Calculated properties

With r2SCAN meta-GGA, we obtain for an O atom (bonded to 1 In, 2 Ga and 1 Zn; 3.81 Å from the defect) at interstitial H (charge -1; as a hydroxyl; nearest metals Ga at 2.5 Å, In at 2.7 Å, In at 2.8 Å, In at 3.0 Å and Ga at 3.0 Å) in amorphous In-Ga-Zn oxide (In:Ga:Zn = 2:3:1) (remark: not checked against measurements; a learned potential made the glass; it may ionize in a larger cell; metals trap two of the electrons, and in HSE06 such forms are almost never as stable as charge +1; without the cell's charged background, about 0.2 eV higher per unit of positive charge; with the core hole its sign may differ) an initial-state O 1s binding energy relative to the average for oxygen in the defect-free film of 0.28 eV and an initial-state O 1s core-level binding energy shift relative to the same atom in the defect-free structure of 0.27 eV.
With r2SCAN meta-GGA, we obtain for an O atom (bonded to 1 In and 2 Ga; 2.94 Å from the defect) at interstitial H (charge -1; as H on metal; nearest metals In at 1.8 Å, In at 2.3 Å, Ga at 2.5 Å, In at 3.2 Å and Ga at 3.5 Å) in amorphous In-Ga oxide (In:Ga = 2:1) (remark: not checked against measurements; a learned potential made the glass; usually not the lowest form at this charge; without the cell's charged background, about 0.2 eV higher per unit of positive charge; with the core hole its sign may differ) an initial-state O 1s binding energy relative to the average for oxygen in the defect-free film of -0.25 eV and an initial-state O 1s core-level binding energy shift relative to the same atom in the defect-free structure of 0.01 eV.
Calculations on an O atom (bonded to 3 In; 3.91 Å from the defect) at an O vacancy holding one H (charge -1; as H on metal; the missing O was bonded to 2 In and 2 Zn; nearest metals Zn at 1.7 Å, In at 2.2 Å, Zn at 2.3 Å, In at 2.6 Å and Zn at 3.7 Å) in a-In–Ga–Zn–O with cation ratio In:Ga:Zn = 3:1:1 with r2SCAN meta-GGA (remark: not checked against measurements; a learned potential made the glass; it may ionize in a larger cell; metals trap two of the electrons, and in HSE06 such forms are almost never as stable as charge +1; without the cell's charged background, about 0.2 eV higher per unit of positive charge; with the core hole its sign may differ) yield an initial-state O 1s binding energy relative to the average for oxygen in the defect-free film of -0.33 eV and an initial-state O 1s core-level binding energy shift relative to the same atom in the defect-free structure of -0.31 eV.
Calculations on an O atom (bonded to 2 In and 2 Zn; 3.00 Å from the defect) at an O vacancy holding two H (charge 0; as two H on metals; the missing O was bonded to 2 In and 2 Zn; nearest metals Zn at 1.9 Å, In at 2.2 Å, In at 2.5 Å, Zn at 2.7 Å and Zn at 3.6 Å) in amorphous In-Zn oxide (In:Zn = 1:5) with r2SCAN meta-GGA (remark: not checked against measurements; a learned potential made the glass; with the core hole its sign may differ) yield an initial-state O 1s binding energy relative to the average for oxygen in the defect-free film of 0.63 eV and an initial-state O 1s core-level binding energy shift relative to the same atom in the defect-free structure of -0.03 eV.
Calculations on an O atom (bonded to 3 In and 1 Ga; to 3 In without the defect; 2.85 Å from the defect) at interstitial H (charge +1; as a hydroxyl; nearest metals Ga at 2.5 Å, In at 2.6 Å, Ga at 2.6 Å, Ga at 2.7 Å and In at 2.8 Å) in a-InGaO (In:Ga = 1:1) with r2SCAN meta-GGA (remark: not checked against measurements; a learned potential made the glass; includes a lasting rearrangement of the glass; without the cell's charged background, about 0.2 eV higher per unit of positive charge; with the core hole its sign may differ) yield an initial-state O 1s binding energy relative to the average for oxygen in the defect-free film of 0.40 eV and an initial-state O 1s core-level binding energy shift relative to the same atom in the defect-free structure of 0.93 eV.
Calculations on an O atom (bonded to 1 In and 2 Ga; 3.70 Å from the defect) at interstitial H (charge -1; as H on metal; nearest metals Ga at 1.7 Å, Ga at 1.8 Å, Ga at 2.7 Å, Ga at 2.9 Å and Zn at 3.2 Å) in amorphous In-Ga-Zn oxide (In:Ga:Zn = 1:4:1) with r2SCAN meta-GGA (remark: not checked against measurements; a learned potential made the glass; usually not the lowest form at this charge; without the cell's charged background, about 0.2 eV higher per unit of positive charge; with the core hole its sign may differ) yield an initial-state O 1s binding energy relative to the average for oxygen in the defect-free film of -0.01 eV and an initial-state O 1s core-level binding energy shift relative to the same atom in the defect-free structure of -0.09 eV.
With r2SCAN meta-GGA, we obtain for an O atom (bonded to 2 Ga and 1 Zn; 3.68 Å from the defect) at interstitial H (charge +1; as a hydroxyl; nearest metals Ga at 2.3 Å, Zn at 2.4 Å, Zn at 2.8 Å, Ga at 3.0 Å and Ga at 3.3 Å) in a-GaZnO (Ga:Zn = 5:1) (remark: not checked against measurements; a learned potential made the glass; without the cell's charged background, about 0.2 eV higher per unit of positive charge; with the core hole its sign may differ) an initial-state O 1s binding energy relative to the average for oxygen in the defect-free film of -0.40 eV and an initial-state O 1s core-level binding energy shift relative to the same atom in the defect-free structure of 0.24 eV.
Calculations on an O atom (bonded to 1 In, 1 Ga and 2 Zn; 3.30 Å from the defect) at interstitial H (charge +1; as a hydroxyl; nearest metals Ga at 2.3 Å, In at 2.6 Å, In at 2.8 Å, Ga at 3.1 Å and In at 3.2 Å) in amorphous In-Ga-Zn oxide (In:Ga:Zn = 2:1:1) with r2SCAN meta-GGA (remark: not checked against measurements; a learned potential made the glass; includes a lasting rearrangement of the glass; without the cell's charged background, about 0.2 eV higher per unit of positive charge; with the core hole its sign may differ) yield an initial-state O 1s binding energy relative to the average for oxygen in the defect-free film of 0.12 eV and an initial-state O 1s core-level binding energy shift relative to the same atom in the defect-free structure of -0.04 eV.
With r2SCAN meta-GGA, we obtain for an O atom (bonded to 4 Zn; 3.12 Å from the defect) at an O vacancy (charge 0; the missing O was bonded to 1 In and 2 Zn; nearest metals Zn at 1.6 Å, Zn at 1.6 Å, In at 1.9 Å, Zn at 3.3 Å and Zn at 3.4 Å) in amorphous In-Zn oxide (In:Zn = 1:2) (remark: not checked against measurements; a learned potential made the glass; with the core hole its sign may differ) an initial-state O 1s binding energy relative to the average for oxygen in the defect-free film of 0.23 eV and an initial-state O 1s core-level binding energy shift relative to the same atom in the defect-free structure of -0.02 eV.
With r2SCAN meta-GGA, we obtain for an O atom (bonded to 2 In, 1 Ga and 1 Zn; to 3 In, 1 Ga and 1 Zn without the defect; 3.92 Å from the defect) at interstitial H (charge -1; as a hydroxyl; nearest metals Ga at 2.3 Å, Ga at 2.5 Å, In at 2.6 Å, In at 3.1 Å and In at 3.2 Å) in a-In–Ga–Zn–O with cation ratio In:Ga:Zn = 3:2:1 (remark: not checked against measurements; a learned potential made the glass; metals trap two of the electrons, and in HSE06 such forms are almost never as stable as charge +1; includes a lasting rearrangement of the glass; without the cell's charged background, about 0.2 eV higher per unit of positive charge; with the core hole its sign may differ) an initial-state O 1s binding energy relative to the average for oxygen in the defect-free film of 0.45 eV and an initial-state O 1s core-level binding energy shift relative to the same atom in the defect-free structure of -0.04 eV.
With r2SCAN meta-GGA, we obtain for an O atom (bonded to 3 Ga; 3.59 Å from the defect) at interstitial H (charge +1; as a hydroxyl; nearest metals Ga at 2.4 Å, Ga at 2.4 Å, Ga at 2.8 Å, Ga at 3.0 Å and Ga at 3.3 Å) in amorphous Ga2O3 (remark: not checked against measurements; a learned potential made the glass; without the cell's charged background, about 0.2 eV higher per unit of positive charge; with the core hole its sign may differ) an initial-state O 1s binding energy relative to the average for oxygen in the defect-free film of 0.01 eV and an initial-state O 1s core-level binding energy shift relative to the same atom in the defect-free structure of 0.21 eV.
With r2SCAN meta-GGA, we obtain for an O atom (of a hydroxyl; neighbours Ga at 1.89 Å (which has 4 O), Ga at 2.14 Å (5 O); H at 0.979 Å; 0.98 Å from the defect) at interstitial H (charge +1; as a hydroxyl; nearest metals Ga at 2.3 Å, Ga at 2.6 Å, Ga at 2.7 Å, Ga at 3.1 Å and Ga at 3.3 Å) in a-GaZnO (Ga:Zn = 2:1) (remark: not checked against measurements; a learned potential made the glass; includes a lasting rearrangement of the glass; without the cell's charged background, about 0.2 eV higher per unit of positive charge; with the core hole its sign may differ) an initial-state O 1s binding energy relative to the average for oxygen in the defect-free film of 0.69 eV and an initial-state O 1s core-level binding energy shift relative to the same atom in the defect-free structure of 0.70 eV.
Calculations on an O atom (bonded to 3 Ga; 3.78 Å from the defect) at an O vacancy holding two H (charge +2; as one H on metal and a hydroxyl; the missing O was bonded to 3 Ga; nearest metals Ga at 1.9 Å, Ga at 2.2 Å, Ga at 2.3 Å, In at 3.5 Å and Ga at 3.7 Å) in a-InGaO (In:Ga = 1:5) with r2SCAN meta-GGA (remark: not checked against measurements; a learned potential made the glass; without the cell's charged background, about 0.2 eV higher per unit of positive charge; with the core hole its sign may differ) yield an initial-state O 1s binding energy relative to the average for oxygen in the defect-free film of 0.54 eV and an initial-state O 1s core-level binding energy shift relative to the same atom in the defect-free structure of 0.09 eV.
Calculations on an O atom (bonded to 4 In; 3.27 Å from the defect) at interstitial H (charge -1; as H on metal; nearest metals In at 1.8 Å, In at 2.1 Å, Zn at 3.0 Å, In at 3.1 Å and In at 3.4 Å) in amorphous In-Ga-Zn oxide (In:Ga:Zn = 4:1:1) with r2SCAN meta-GGA (remark: not checked against measurements; a learned potential made the glass; usually not the lowest form at this charge; without the cell's charged background, about 0.2 eV higher per unit of positive charge; with the core hole its sign may differ) yield an initial-state O 1s binding energy relative to the average for oxygen in the defect-free film of -0.26 eV and an initial-state O 1s core-level binding energy shift relative to the same atom in the defect-free structure of 0.00 eV.
With r2SCAN meta-GGA, we obtain for an O atom (bonded to 2 In and 1 Zn; 2.79 Å from the defect) at an O vacancy holding one H (charge -1; as H on metal; the missing O was bonded to 3 In; nearest metals In at 1.7 Å, In at 1.8 Å, In at 2.2 Å, Zn at 3.1 Å and In at 3.2 Å) in am-InGaZnO4 (remark: not checked against measurements; a learned potential made the glass; it may ionize in a larger cell; metals trap two of the electrons, and in HSE06 such forms are almost never as stable as charge +1; without the cell's charged background, about 0.2 eV higher per unit of positive charge; with the core hole its sign may differ) an initial-state O 1s binding energy relative to the average for oxygen in the defect-free film of -0.65 eV and an initial-state O 1s core-level binding energy shift relative to the same atom in the defect-free structure of 0.29 eV.
With r2SCAN meta-GGA, we obtain for an O atom (bonded to 4 In; 3.31 Å from the defect) at an O vacancy (charge 0; the missing O was bonded to 3 In and 1 Ga; nearest metals Ga at 1.7 Å, In at 1.9 Å, In at 2.4 Å, In at 2.9 Å and In at 3.5 Å) in a-In–Ga–Zn–O with cation ratio In:Ga:Zn = 10:1:1 (remark: not checked against measurements; a learned potential made the glass; with the core hole its sign may differ) an initial-state O 1s binding energy relative to the average for oxygen in the defect-free film of 0.37 eV and an initial-state O 1s core-level binding energy shift relative to the same atom in the defect-free structure of 0.07 eV.
With r2SCAN meta-GGA, we obtain for an O atom (bonded to 1 In, 1 Ga and 1 Zn; 3.31 Å from the defect) at interstitial H (charge +1; as a hydroxyl; nearest metals Ga at 2.5 Å, Ga at 2.5 Å, Zn at 2.6 Å, In at 2.7 Å and In at 2.7 Å) in amorphous In-Ga-Zn oxide (In:Ga:Zn = 2:1:2) (remark: not checked against measurements; a learned potential made the glass; includes a lasting rearrangement of the glass; without the cell's charged background, about 0.2 eV higher per unit of positive charge; with the core hole its sign may differ) an initial-state O 1s binding energy relative to the average for oxygen in the defect-free film of -0.27 eV and an initial-state O 1s core-level binding energy shift relative to the same atom in the defect-free structure of -0.06 eV.
With r2SCAN meta-GGA, we obtain for an O atom (bonded to 3 In and 1 Zn; 3.21 Å from the defect) at an O vacancy with one H 2.1 Å away (charge -1; as H on metal; the missing O was bonded to 3 In; the metals nearest to the vacant site are In at 1.7 Å, In at 1.8 Å, In at 2.2 Å, In at 3.6 Å and In at 3.9 Å) in a-InZnO (In:Zn = 5:1) (remark: not checked against measurements; a learned potential made the glass; the structure isn't a minimum in HSE06; metals trap two of the electrons, and in HSE06 such forms are almost never as stable as charge +1; without the cell's charged background, about 0.2 eV higher per unit of positive charge; with the core hole its sign may differ) an initial-state O 1s binding energy relative to the average for oxygen in the defect-free film of -0.05 eV and an initial-state O 1s core-level binding energy shift relative to the same atom in the defect-free structure of -0.31 eV.
Calculations on an O atom (bonded to 1 Ga and 2 Zn; 3.33 Å from the defect) at interstitial H (charge +1; as a hydroxyl; nearest metals In at 2.5 Å, In at 2.6 Å, In at 2.7 Å, Ga at 2.7 Å and Zn at 3.0 Å) in a-In–Ga–Zn–O with cation ratio In:Ga:Zn = 5:1:6 with r2SCAN meta-GGA (remark: not checked against measurements; a learned potential made the glass; without the cell's charged background, about 0.2 eV higher per unit of positive charge; with the core hole its sign may differ) yield an initial-state O 1s binding energy relative to the average for oxygen in the defect-free film of -0.01 eV and an initial-state O 1s core-level binding energy shift relative to the same atom in the defect-free structure of -0.02 eV.
With r2SCAN meta-GGA, we obtain for an O atom (bonded to 3 In and 1 Zn; 3.34 Å from the defect) at an O vacancy with one H 3.6 Å away (charge -1; as H on metal; the missing O was bonded to 3 In and 1 Ga; the metals nearest to the vacant site are Zn at 1.5 Å, Ga at 1.6 Å, In at 2.5 Å, Zn at 2.8 Å and Zn at 3.5 Å) in a-In–Ga–Zn–O with cation ratio In:Ga:Zn = 3:1:2 (remark: not checked against measurements; a learned potential made the glass; it may ionize in a larger cell; metals trap two of the electrons, and in HSE06 such forms are almost never as stable as charge +1; without the cell's charged background, about 0.2 eV higher per unit of positive charge; with the core hole its sign may differ) an initial-state O 1s binding energy relative to the average for oxygen in the defect-free film of -0.04 eV and an initial-state O 1s core-level binding energy shift relative to the same atom in the defect-free structure of -0.26 eV.
With r2SCAN meta-GGA, we obtain for an O atom (bonded to 2 Ga and 1 Zn; 3.95 Å from the defect) at interstitial H (charge +1; as a hydroxyl; nearest metals Zn at 2.3 Å, Ga at 2.3 Å, Zn at 2.8 Å, Ga at 2.9 Å and Ga at 3.0 Å) in a-In–Ga–Zn–O with cation ratio In:Ga:Zn = 1:3:2 (remark: not checked against measurements; a learned potential made the glass; includes a lasting rearrangement of the glass; without the cell's charged background, about 0.2 eV higher per unit of positive charge; with the core hole its sign may differ) an initial-state O 1s binding energy relative to the average for oxygen in the defect-free film of 0.05 eV and an initial-state O 1s core-level binding energy shift relative to the same atom in the defect-free structure of 0.03 eV.
Calculations on an O atom (bonded to 2 In and 1 Ga; 3.23 Å from the defect) at an O vacancy (charge 0; the missing O was bonded to 2 In and 1 Ga; nearest metals In at 1.8 Å, Ga at 1.8 Å, In at 2.5 Å, Ga at 3.6 Å and Ga at 3.6 Å) in a-InGaO (In:Ga = 1:2) with r2SCAN meta-GGA (remark: not checked against measurements; a learned potential made the glass; with the core hole its sign may differ) yield an initial-state O 1s binding energy relative to the average for oxygen in the defect-free film of 0.21 eV and an initial-state O 1s core-level binding energy shift relative to the same atom in the defect-free structure of 0.14 eV.
Calculations on an O atom (bonded to 3 In and 1 Zn; 3.76 Å from the defect) at an O vacancy (charge 0; the missing O was bonded to 2 In and 2 Zn; nearest metals In at 1.7 Å, In at 2.0 Å, Zn at 2.1 Å, Zn at 2.5 Å and In at 3.6 Å) in amorphous In-Zn oxide (In:Zn = 1:1) with r2SCAN meta-GGA (remark: not checked against measurements; a learned potential made the glass; with the core hole its sign may differ) yield an initial-state O 1s binding energy relative to the average for oxygen in the defect-free film of 0.15 eV and an initial-state O 1s core-level binding energy shift relative to the same atom in the defect-free structure of 0.01 eV.
Calculations on an O atom (bonded to 1 In and 2 Zn; 2.53 Å from the defect) at an O vacancy (charge +2; the missing O was bonded to 2 In and 2 Zn; nearest metals Zn at 2.3 Å, In at 2.3 Å, In at 2.3 Å, Zn at 2.8 Å and Zn at 3.2 Å) in a-In–Ga–Zn–O with cation ratio In:Ga:Zn = 1:1:2 with r2SCAN meta-GGA (remark: not checked against measurements; a learned potential made the glass; without the cell's charged background, about 0.2 eV higher per unit of positive charge; with the core hole its sign may differ) yield an initial-state O 1s binding energy relative to the average for oxygen in the defect-free film of 0.12 eV and an initial-state O 1s core-level binding energy shift relative to the same atom in the defect-free structure of 0.68 eV.
With r2SCAN meta-GGA, we obtain for an O atom (neighbours Zn at 1.94 Å (which has 4 O), Zn at 2.02 Å (4 O), Zn at 2.07 Å (4 O), Zn at 2.10 Å (4 O), Zn at 2.28 Å (5 O); 2.67 Å from the defect) at interstitial H (charge -1; as H on metal; nearest metals Zn at 1.7 Å, Zn at 1.8 Å, Zn at 2.8 Å, Zn at 3.3 Å and Zn at 3.4 Å) in a-GaZnO (Ga:Zn = 1:5) (remark: not checked against measurements; a learned potential made the glass; usually not the lowest form at this charge; without the cell's charged background, about 0.2 eV higher per unit of positive charge; with the core hole its sign may differ) an initial-state O 1s binding energy relative to the average for oxygen in the defect-free film of -0.50 eV and an initial-state O 1s core-level binding energy shift relative to the same atom in the defect-free structure of -0.53 eV.
Calculations on an O atom (bonded to 1 Ga and 3 Zn; 3.29 Å from the defect) at interstitial H (charge +1; as a hydroxyl; nearest metals Zn at 2.3 Å, Zn at 2.4 Å, Ga at 2.5 Å, Zn at 2.5 Å and Zn at 2.5 Å) in amorphous Ga-Zn oxide (Ga:Zn = 1:2) with r2SCAN meta-GGA (remark: not checked against measurements; a learned potential made the glass; without the cell's charged background, about 0.2 eV higher per unit of positive charge; with the core hole its sign may differ) yield an initial-state O 1s binding energy relative to the average for oxygen in the defect-free film of 0.90 eV and an initial-state O 1s core-level binding energy shift relative to the same atom in the defect-free structure of 0.12 eV.
Calculations on an O atom (bonded to 2 Ga and 1 Zn; 2.55 Å from the defect) at an O vacancy (charge 0; the missing O was bonded to 1 Ga and 2 Zn; nearest metals Zn at 1.3 Å, Ga at 1.6 Å, Ga at 2.8 Å, Zn at 2.9 Å and Zn at 3.4 Å) in a-In–Ga–Zn–O with cation ratio In:Ga:Zn = 1:3:6 with r2SCAN meta-GGA (remark: not checked against measurements; a learned potential made the glass; with the core hole its sign may differ) yield an initial-state O 1s binding energy relative to the average for oxygen in the defect-free film of -0.14 eV and an initial-state O 1s core-level binding energy shift relative to the same atom in the defect-free structure of 0.25 eV.
Calculations on an O atom (bonded to 4 Zn; 3.20 Å from the defect) at an O vacancy (charge 0; the missing O was bonded to 2 Ga and 1 Zn; nearest metals Ga at 1.6 Å, Zn at 1.7 Å, Ga at 2.8 Å, Zn at 3.0 Å and Ga at 3.2 Å) in a-GaZnO (Ga:Zn = 1:1) with r2SCAN meta-GGA (remark: not checked against measurements; a learned potential made the glass; with the core hole its sign may differ) yield an initial-state O 1s binding energy relative to the average for oxygen in the defect-free film of -0.64 eV and an initial-state O 1s core-level binding energy shift relative to the same atom in the defect-free structure of -0.06 eV.
With r2SCAN meta-GGA, we obtain for an O atom (bonded to 4 Zn; 3.07 Å from the defect) at an O vacancy holding two H (charge +2; as one H on metal and a hydroxyl; the missing O was bonded to 2 In and 2 Zn; nearest metals In at 2.1 Å, In at 2.2 Å, Zn at 2.6 Å, Zn at 3.1 Å and Zn at 3.2 Å) in amorphous In-Ga-Zn oxide (In:Ga:Zn = 2:1:3) (remark: not checked against measurements; a learned potential made the glass; without the cell's charged background, about 0.2 eV higher per unit of positive charge; with the core hole its sign may differ) an initial-state O 1s binding energy relative to the average for oxygen in the defect-free film of 0.74 eV and an initial-state O 1s core-level binding energy shift relative to the same atom in the defect-free structure of 0.28 eV.